Computed values

According to r2SCAN+rVV10, hexagonal palladium monotelluride (101̄0) grown on monoclinic lanthanum oxyorthosilicate (010) has a minimum distance across the interface d_min of 2.10 angstrom and an interface dipole of 0.688 eV.

According to r2SCAN+rVV10, cubic hafnium nitride (100) grown on cubic magnesium oxide (100) has a minimum distance across the interface d_min of 2.36 angstrom and an interface dipole of 0.755 eV.